{"compound": "RbSn2Br5", "space_group": "I4/mcm", "system": "Br vacancy, site 16l at 0.16 0.66 0.36, in the growth that favours it most", "method": "r²SCAN+rVV10 with HSE06 band edges", "formation energy with the Fermi level at midgap [eV]": 0.28}
{"compound": "α-Al2O3", "space_group": "R-3c", "system": "Ti_Al center", "method": "PBE0", "(+1/0) thermodynamic transition level above the valence band edge [eV]": 4.45, "(0/-1) thermodynamic transition level above the valence band edge [eV]": 6.63}
{"compound": "HfZrO4", "space_group": "Pc", "system": "Al_Hf-Mg_Hf complex, compositionally ordered alloy", "method": "r²SCAN", "remark": "the host may rearrange around Al_Hf–Mg_Hf(+1); a lower state of Al_Hf–Mg_Hf(+1) may be missing; the host may rearrange around Al_Hf–Mg_Hf(0)", "(+1/0) thermodynamic transition level above the valence band edge [eV]": -0.31}
{"compound": "beta-ZnP2", "system": "(001)-oriented surface, outermost layer ZnP, subsurface ZnP and P, from the bulk band edges", "method": "r²SCAN", "electron affinity (EA) [eV]": 3.86}
{"compound": "Y2CoF8", "space_group": "C2/m", "system": "(001)-oriented surface, outermost layer a half-occupied layer of Co, subsurface F, from the bulk band edges", "method": "r²SCAN+U", "electron affinity (EA) [eV]": 3.67}
{"compound": "orthorhombic SrNbO3", "system": "(100)-oriented surface, outermost layer O, subsurface SrNbO", "method": "r²SCAN", "surface formation energy [J/m^2]": 1.46}
{"compound": "beta-K2CO3", "system": "V_O center, Wyckoff site 8f, x = 0.17, y = 0.4, z = 0.69, optimal growth conditions for forming this defect", "method": "r²SCAN with HSE06 band edges", "remark": "further charges may be stable", "E_form at the VBM (q = +2) [eV]": -2.21, "E_form at the VBM (q = +1) [eV]": -1.22, "E_form at the VBM (q = 0) [eV]": 1.06}
{"compound": "MgNi2O4", "space_group": "I4_1/amd", "system": "(110)-oriented surface, outermost layer a half-occupied layer of Mg, subsurface 2 O", "method": "r²SCAN", "electron work function [eV]": 5.08}
{"compound": "zinc-blende GaAs", "space_group": "F-43m", "system": "C_As-Ga_As complex", "method": "HSE06", "net spin magnetic moment ms at defect charge 0 [μ_B]": 1, "net spin magnetic moment ms at defect charge -1 [μ_B]": 0, "net spin magnetic moment ms at defect charge -2 [μ_B]": 1, "net spin magnetic moment ms at defect charge -3 [μ_B]": 0}
{"compound": "YGe", "space_group": "Pnma", "system": "(210)-oriented surface, outermost layer Ge, subsurface Y", "method": "r²SCAN", "outward relaxation of surface Ge atoms relative to the slab center [Å]": 0.05}
{"compound": "SnS", "space_group": "Cmc2_1", "system": "(010)-oriented surface, outermost layer Sn, subsurface S, from the bulk band edges", "method": "r²SCAN+rVV10", "IP [eV]": 4.71, "expt.": "SnS (Pnma): ionisation energy 4.71 eV (single crystal, 300 K, XPS)"}
{"compound": "BaHgSe2", "space_group": "Pmc2_1", "system": "Se_Hg center, 2b position, fractional coordinates 0.5, 0.35, 0.84, optimal growth conditions for forming the defect", "method": "r²SCAN+rVV10 with HSE06 band edges", "remark": "further charges may be stable", "E_form at the VBM (q = +2) [eV]": 0.04, "E_form at the VBM (q = +1) [eV]": 0.33, "E_form at the VBM (q = 0) [eV]": 0.86, "E_form at the VBM (q = -1) [eV]": 1.96, "E_form at the VBM (q = -2) [eV]": 3.05}
{"compound": "AgInSeS", "space_group": "Cc", "system": "(11-1)-oriented surface, outermost layer S, subsurface In, from the bulk band edges", "method": "r²SCAN+rVV10", "electron affinity (EA) [eV]": 5.29}
{"compound": "C18H20Cu2I2N2O4S2", "space_group": "P-1", "method": "r²SCAN+rVV10", "calculated smallest direct gap [eV]": 0.29, "calculated Eg (with SOC) [eV]": 0.25}
{"compound": "SrCrF4", "space_group": "I4/mcm", "system": "(001)-oriented surface, outermost layer a half-occupied layer of Cr, subsurface 2 F", "method": "r²SCAN+U", "on-site magnetic moment μ of the outermost Cr atoms [μ_B]": 2.95}
{"compound": "ScSbSe3", "space_group": "R3m", "system": "V_Sb center", "method": "HSE06", "remark": "further charges may be stable", "(0/-1) thermodynamic transition level above the valence band edge [eV]": 0.01, "(0/-1) thermodynamic transition level below the conduction band edge [eV]": 1.23, "(-1/-2) thermodynamic transition level above the valence band edge [eV]": 0.04, "(-1/-2) thermodynamic transition level below the conduction band edge [eV]": 1.20, "(-2/-3) thermodynamic transition level above the valence band edge [eV]": 0.09, "(-2/-3) thermodynamic transition level below the conduction band edge [eV]": 1.15}
{"compound": "CuSnF6", "space_group": "P-1", "system": "(010)-oriented surface, outermost layer F, subsurface 2 F", "method": "r²SCAN", "mean of the two principal surface stresses (tension positive) [N/m]": 0.2}
{"compound": "MnTaO4", "space_group": "P2/c", "system": "(010)-oriented surface, outermost layer 2 O, subsurface Mn, from the bulk band edges", "method": "HSE06", "IP [eV]": 7.06}
{"compound": "4H-SiC", "space_group": "P6_3mc", "system": "Be_Si center, Wyckoff 2b, x = 1/3, y = 2/3, z = 0.25, at the chemical potential limit most favourable to the defect", "method": "r²SCAN with HSE06 band edges", "remark": "further charges may be stable", "E_form at the VBM (q = -1) [eV]": 4.52, "E_form at the VBM (q = -2) [eV]": 5.77}
{"compound": "Y3PtIn3Sn2", "space_group": "P-62m", "system": "V_In⁰ center, In-rich chemical potentials", "method": "r²SCAN", "formation energy [eV]": 0.56}
{"compound": "anatase titanium dioxide", "space_group": "No. 141", "system": "potassium substituting for titanium", "method": "DD-RSH-CAM", "(+3/+2) thermodynamic transition level above the valence band edge [eV]": 1.33, "(+3/+2) thermodynamic transition level below the conduction band edge [eV]": 3.31, "(-1/-3) thermodynamic transition level above the valence band edge [eV]": 2.73, "(-1/-3) thermodynamic transition level below the conduction band edge [eV]": 1.92}
{"compound": "zinc-blende MgTe", "system": "(210)-oriented surface, outermost layer a half-occupied layer of Mg, subsurface Te, from the bulk band edges", "method": "HSE06", "electron affinity (EA) [eV]": 3.26}
{"compound": "Al2TeSe4", "space_group": "I4/m", "system": "(110)-oriented surface, outermost layer a half-occupied layer of Te, subsurface Se, from the bulk band edges", "method": "HSE06", "IP [eV]": 5.66}
{"compound": "Ni0.917Cu0.083Nb2O6", "space_group": "Pbcn", "system": "random alloy", "method": "r²SCAN+U", "mean absolute spin magnetic moment within Ni atomic spheres [μ_B]": 1.70, "mean absolute spin magnetic moment within Cu atomic spheres [μ_B]": 0.72}
{"compound": "TaNb2Ir", "space_group": "P4_2/mmc", "system": "(001)-oriented surface, outermost layer a half-occupied layer of Ta, subsurface Nb2Ir", "method": "r²SCAN", "mean of the two principal surface stresses (tension positive) [N/m]": 3.0}
{"compound": "NaZnP", "space_group": "P4/nmm", "system": "Na_i center, growth conditions giving the lowest defect formation energy", "method": "r²SCAN with HSE06 band edges", "formation energy with the Fermi level at midgap [eV]": 1.55}
{"compound": "Mg2GeO4", "space_group": "Fd-3m", "system": "Li_Mg center", "method": "HSE06", "remark": "further charges may be stable", "(0/-1) thermodynamic transition level above the valence band edge [eV]": 0.91, "(0/-1) thermodynamic transition level below the conduction band edge [eV]": 4.31}
{"compound": "Ti5Si3", "space_group": "I4/mcm", "system": "(110) surface, ending in 2 Ti over Ti2Si2", "method": "r²SCAN", "electron work function [eV]": 3.52, "expt.": "Ti5Si3 (P63/mcm): work function 3.71 eV"}
{"compound": "low quartz (SiO2)", "system": "Pt_Si center", "method": "r²SCAN with HSE06 band edges", "PL band width W(300 K) for electron capture by the 0 state [eV]": 0.74}
{"compound": "Lu2Cu(SO4)2(TeO3)2", "space_group": "P-1", "system": "(010)-oriented surface, outermost layer O, subsurface 2 O", "method": "r²SCAN", "surface formation energy [J/m^2]": 0.40}
{"compound": "NaSmSe2", "space_group": "R-3m", "system": "Br_Se center, growth conditions giving the lowest defect formation energy", "method": "r²SCAN+rVV10 with HSE06 band edges", "E_form at the VBM (q = +1) [eV]": -1.64, "E_form at the VBM (q = 0) [eV]": 0.86}
{"compound": "NdPO4", "space_group": "P6_222", "system": "(11-20)-oriented surface, outermost layer a half-occupied layer of O, subsurface a half-occupied layer of O, a half-occupied layer of Nd2P2, a half-occupied layer of O, 2 O, a half-occupied layer of O and NdP, from the bulk band edges", "method": "r²SCAN", "remark": "4f levels left out", "IP [eV]": 7.80}